HSE06 hybrid DFT gives orthorhombic Ca2GaBi2 (space group Cmc21) a calculated band gap with spin-orbit coupling of 0.00 eV.
HSE06 hybrid DFT predicts that tetragonal YPt5As (space group P4/mmm) has a calculated band gap with spin-orbit coupling of 0.00 eV.
r2SCAN meta-GGA gives tetragonal CmAsO4 (space group I41/a) a calculated band gap with spin-orbit coupling of 3.38 eV.
r2SCAN meta-GGA predicts that tetragonal MgRuSn4 (space group I4/mcm) has a calculated band gap with spin-orbit coupling of 0.00 eV.
Experimentally, UNi2Ge2 (I4/mmm) has a band gap of 0 eV (ThCr2Si2 type, a metal, no gap). r2SCAN meta-GGA gives tetragonal UNi2Ge2 (space group I4/mmm) a calculated band gap with spin-orbit coupling of 0.00 eV.
r2SCAN meta-GGA gives tetragonal VRu2Pt (space group P4/mmm) a calculated band gap with spin-orbit coupling of 0.00 eV.
r2SCAN meta-GGA gives tetragonal NbWMo6 (space group P4/mmm) a calculated band gap with spin-orbit coupling of 0.00 eV.
r2SCAN meta-GGA gives hexagonal Ba2Sr3Ga5Sn (space group P-6m2) a calculated band gap with spin-orbit coupling of 0.00 eV.
HSE06 hybrid DFT predicts that rhombohedral BaHfP2 (space group R-3m) has a calculated band gap with spin-orbit coupling of 0.00 eV.
r2SCAN meta-GGA gives monoclinic TaV5C6 (space group C2/m) a calculated band gap with spin-orbit coupling of 0.00 eV.
r2SCAN meta-GGA gives rhombohedral TaMn3 (space group R-3m) a calculated band gap with spin-orbit coupling of 0.00 eV.
r2SCAN+rVV10 gives hexagonal CaLaTe2 (space group P63/mmc) a calculated band gap with spin-orbit coupling of 0.00 eV.
r2SCAN meta-GGA gives tetragonal La2Au4Ge3Bi (space group P-4m2) a calculated band gap with spin-orbit coupling of 0.00 eV.
HSE06 hybrid DFT gives tetragonal ThSiS (space group I4/mmm) a calculated band gap with spin-orbit coupling of 0.00 eV.
HSE06 hybrid DFT gives LuRhPo (space group F-43m) a calculated band gap with spin-orbit coupling of 0.00 eV.
r2SCAN meta-GGA gives tetragonal VW2Mo5 (space group I4/mmm) a calculated band gap with spin-orbit coupling of 0.00 eV.